Simulation summary

compound	symmetry	case	functional	remark	result	expt.
Ge₂Si₃O₁₀	C2	-	HSE06@PBE	-	theoretical band gap Eg 6.33 eV	-
Ni2InBi	Pmn21	+1.2% uniaxial strain along [010]	PET-OMat-S (machine-learned potential)	-	strain energy per atom 0.445 meV/atom; uniaxial stress σ (positive in tension) 0.633 GPa	-
hafnium titanium nitride (Hf₃Ti₂N₅)	C2/m	under biaxial strain of -1.5% in the (100) plane	PBE	-	cell volume per atom 10.8 Å³ per atom	-
copper indium aluminum oxide (Cu₃In₂AlO₆)	C2/m	+1% [100] uniaxial strain	PBEsol	doubtful	directionally averaged hole effective mass (harmonic mean) 3.579 m0	-
Mn₂IrCu intermetallic	C2/m	-	revPBE	-	theoretical band gap Eg 0.00 eV	-
Ga3AlP4	Pmm2	-2% uniaxial strain along [001]	PBE+D3(BJ)	-	theoretical band gap Eg 1.44 eV	-
I₂O₅	P2₁/c	-	HSE06@PBE	-	theoretical band gap Eg 4.04 eV	-
potassium zinc phosphide (K₄ZnP₂)	C222₁	under biaxial strain of +3% in the (001) plane	LDA	-	theoretical band gap Eg 1.12 eV	-
Ru3Rh	Pm-3m	+1% biaxial strain in the (110) plane	PBE	-	cell volume per atom 14.1 Å³ per atom	-
cobalt copper oxide (CoCuO₄)	Amm2	-	LDA	-	electronic DOS in a window of about ±0.2 eV centered on the Fermi energy 0.746 states/eV per atom	-
L12 TaIr₃	-	-	PBE	-	electronic DOS in a window of about ±0.2 eV centered on the Fermi energy 0.373 states/eV per atom; average Fermi velocity 5.906 10⁵ m/s; Voigt–Reuss–Hill shear modulus 207.9 GPa; polycrystalline Young's modulus (Hill) 514.6 GPa; C11 533.5 GPa; C12 223.5 GPa	-
InTe	R3m	-	PBE+D3+SOC	doubtful: it includes the strain energy of another functional's geometry	formation energy -0.34 eV per atom	InTe (I4/mcm): formation enthalpy = -17.2 kcal/mol (298 K)
Sc3AlN4	C2/m	-	GW (G0W0@PBE)	-	theoretical band gap Eg 1.19 eV	-
SnSiO₄	Pmn2₁	(001)-plane biaxial strain: +2.4%, cell clamped out of plane	rigid-ion Morse (force field)	-	strain energy per atom 18.70 meV/atom; direction-averaged in-plane stress σip (positive for tension) 11.59 GPa	-
Fe2PtNi	C2/m	-	PBE	-	magnetization M 1.62 μB/atom	-
cadmium zinc oxide (CdZnO₂)	Cm	applied [010]–[100] shear of +2.25%	r2SCAN	-	theoretical minimum direct energy gap 0.435 eV	-
SiGe	P21/m	-2% biaxial strain in the (001) plane	GFN1-xTB (tight binding)	doubtful: the gap is so narrow that the bands may be crossed or inverted	theoretical minimum direct energy gap 0.078 eV	-
3R-MoSSe	R3m	-	PBEsol+SOC	-	theoretical minimum direct energy gap 1.552 eV	-
indium gold antimonide (In₂AuSb₃)	P3̄m1	-	PBEsol	-	formation energy -0.03 eV per atom	-
yttrium vanadium arsenide (YVAs₂)	P4/mmm	under biaxial strain of -3% in the (001) plane	LDA	-	electronic DOS in a window of about ±0.4 eV centered on the Fermi energy 0.728 states/eV per atom; maximum local spin moment 2.140 Bohr magnetons	-
barium scandium vanadium nitride (Ba₂ScVN₄)	P4mm	-	PBE	-	cell volume per atom 16.6 Å³ per atom	-
GeSiO₄	F4̄3m	-	PBEsol	-	electron effective mass m* 0.50 m0	-
HfTi intermetallic	C2	-	MACE-MPA-0 (machine-learned potential)	-	formation energy 0.04 eV per atom	-
HfSSe	C2/m	applied [010]–[100] shear of +2.4%	PBE+D3(BJ)	without LO-TO splitting	highest optical phonon frequency at Γ 309 cm-1	-
Mn	Fm3̄m	-	PBEsol	doubtful	bulk modulus 311 GPa	Mn (cubic, I-43m): bulk modulus = 125 GPa (293 K, adiabatic)
BiSbS₃	-	2D slab	PBE+D3(BJ)	-	formation energy -0.37 eV per atom	-
GaAlNAs	R3m	-	PBE	-	unit cell dimension a 3.624 Å; cell length c 18.08 Å; crystal density 4.496 g/cc; average nearest-neighbor distance ⟨dNN⟩ 2.077 Å	-
YCd4PO4	P4/mmm	+0.8% biaxial strain in the (001) plane	r2SCAN	-	strain energy per atom 1.497 meV/atom; direction-averaged in-plane stress σip (positive for tension) 1.793 GPa	-
rock salt ZnO	-	-	PBE0@PBE	-	theoretical band gap Eg 3.15 eV	ZnO (wurtzite, P63mc): band gap = 3.37 eV
Nb5P6	P63/mcm	-	LDA	-	formation energy -0.75 eV per atom	-
AlB₄N₄P	R3m	under biaxial strain of +1.5% in the (0001) plane	PBE	-	ε⊥ (normal to the (0001) plane) -0.438 %	-
BaNiSTe	Pmm2	-	PBEsol	-	formation energy -1.02 eV per atom	-